1. amorphous SiO2 with a surface OH density of 4.1 nm⁻², band of the bend of OH bonded to Si (the 3rd highest in wavenumber of 3 such; one mode per cell) at the reacting site before the step O-H* + O-Si(nPr)Cl2* → (O)2Si(nPr)Cl* + HCl (earlier: Si(nPr)Cl3 binds at O-H and loses Cl as HCl), cell covering 1.5 square nanometres: rev-vdW-DF2 (remark: such values missed their lab check in r2SCAN+rVV10; one small patch, and a learned potential made the glass) harmonic wavenumber 871 cm-1
2. zinc-blende ZnSe in F-43m, Cl on Se's site next to N on Se's site, charge 0, Cs symmetry, local vibrational mode: the 2nd highest of 4: HSE06 at r²SCAN's lattice harmonic wavenumber (64-site cell, one k-point) 559 cm-1
3. Si(100)-(2×1), with one NH2 and one H on each dimer, and every NH2 on the same side of the row, band of the Si-N stretch of NH2 bonded to Si (4 modes per cell) at the reacting site before the step N-H* + MoO2Cl2 → N-MoO2Cl* + HCl, 1.2 nm² cell: rev-vdW-DF2 harmonic wavenumber (intensity-weighted mean) 788 cm-1
4. amorphous HfO2 with 6.7 OH per nm², band of the O-H stretch of weakly hydrogen-bonded OH bonded to two Hf (the higher in wavenumber of 2 such; 2 modes per cell) at the reacting site before the step O-H* + O-HfCl3* → (O)2HfCl2* + HCl (earlier: HfCl4 binds at O-H and loses Cl as HCl), 1.2 nm² cell: GGA-PBEsol (remark: such values missed their lab check in r2SCAN+rVV10; one small patch, and a learned potential made the glass) harmonic wavenumber (intensity-weighted mean) 3622 cm-1